First-principles data

PBEsol run on Mo₇Zr [P4/mmm, no. 123], wavelength: 633, thickness: 10 finished: mean absorption cross section per unit volume of a small sphere in water at wavelengths from 400 to 700 nm = 9.2 μm² per μm³, mean absorption cross section per unit volume of a small sphere in water at wavelengths from 700 to 1350 nm = 3.4 μm² per μm³, imaginary part of the interband dielectric function averaged over 800–2500 nm = 44.1
HSE06+D3 run on Ga₂Se₃ [P3̄m1, no. 164] finished: calculated band gap = 0.0 eV [expt.: Ga2Se3 (phase not stated): band gap = 1.9 eV]
HSE06 run on Ga₂SiTe [I4̄2d, no. 122], temperature: 300 finished: phonon thermal conductivity in the direction of highest conductivity at 300 K from HSE06 Boltzmann transport calculations = 11.69 W/(m·K), κL,avg (300 K, isotopically pure, BTE, HSE06) = 11.53 W/(m·K), relative contribution of four-phonon processes to the scattering of heat-carrying modes at 300 K, from the Boltzmann transport equation with HSE06 = 9.5 %, κ-weighted median phonon MFP (HSE06, BTE, 300 K) = 150.1 nm, lattice thermal conductivity κa at 300 K (Boltzmann transport, HSE06 hybrid functional) = 11.69 W/(m·K), HSE06-BTE κl ∥ b at 300 K = 11.69 W/(m·K)
r²SCAN run on HfN [P6₃/mmc, no. 194] finished: D_calc = 13.75 g/cm^3, energy above the lowest-energy combination of other phases = -61 meV per atom, atomisation energy per atom = 7.49 eV atom⁻¹, electronic density of states at the Fermi level N(EF) = 0.10 per eV per atom [expt.: HfN (Fm-3m): density = 14 g/cm³ (theoretical density); HfN (cubic, Fm-3m): cohesive energy = 7.57 eV per atom (atomization energy from thermochemical data at 298 K)]
r2SCAN, Reuss's bound at 300 K run on B₄Cr₃ [Immm, no. 71] finished: BR (300 K, r2SCAN) = 204.0 GPa
r2SCAN+rVV10 run on BiInS₂ [R3̄m, no. 166] finished: B0 = 42 GPa
r²SCAN run on Ge₂NaPt₄ [P4₂/mnm, no. 136] finished: B0 = 161 GPa
Boltzmann equation in r2SCAN+rVV10, with Se's mass set to 32.1 run on Sc₂Se₂Te [Immm, no. 71], temperature: 300, mass of: Se, mass: 32.1 finished: wave-like tunneling fraction of the lattice thermal conductivity at 300 K from the Boltzmann transport equation in r2SCAN with the mass of one element altered = 2.08 %, Γ_4ph/Γ_total of heat-carrying phonons at 300 K (r2SCAN, BTE, mass of one element changed) = 15.9 %, mean free path Λ50 at which the normalized cumulative κ_lat reaches 0.5 (r²SCAN BTE, one element's mass modified, T = 300 K) = 37.7 nm, κph,a (300 K, r2SCAN BTE, modified mass for one atomic species) = 7.78 W/(m·K), κL along b at 300 K (r2SCAN, phonon BTE, modified mass for one element) = 8.33 W/(m·K), κph ∥ c (300 K, phonon BTE, DFT-r2SCAN, modified mass for one element) = 5.41 W/(m·K)
Boltzmann equation in r2SCAN run on CSeY₂ [R3̄m, no. 166] finished: ratio of coherence conductivity κc to total lattice thermal conductivity κL at 300 K (BTE with the r2SCAN functional) = 1.33 %, mean fractional phonon linewidth at T = 300 K from r²SCAN Boltzmann transport calculations = 1.62 %
phonons alone in r2SCAN, at 300 K run on B₃Mo₇ [P6₃mc, no. 186] finished: electronic mean free path ℓ at T = 300 K from r²SCAN, with any spin–orbit coupling correction included = 1.5 nm, phonon-limited electrical resistivity at 300 K = 131.37 μΩ-cm
r2SCANh run on Ag2HgGeSe4 [I-4] finished: calculated band gap = 0.8 eV
G0W0 with spin-orbit coupling run on NaO₆RbTa₂ [P4/mmm, no. 123] finished: calculated band gap = 3.8 eV
r²SCAN run on HfOS [P2₁3, no. 198] finished: calculated band gap = 3.3 eV
r²SCAN run on BiMg₂N [R3̄m, no. 166] finished: shear elastic modulus = 38 GPa, Young's modulus E = 98 GPa
anisotropic Eliashberg theory in r2SCAN run on CaCu4P2 [P42/mnm] finished: anisotropic Migdal–Eliashberg critical temperature Tc (r²SCAN, SOC-corrected where applicable) = 0.0 K
r2SCAN with spin-orbit coupling, by independent particles and with the shift to HSE06's gap, at 589 nm run on AlF₅Tl₂ [P4/mmm, no. 123], gap: HSE06, wavelength: 589, thickness: 500 finished: refractive index at 589 nm including spin-orbit coupling (for photon energies below the direct gap) = 1.74, Δn at 589 nm (with SOC, for hν < direct Eg) = 0.053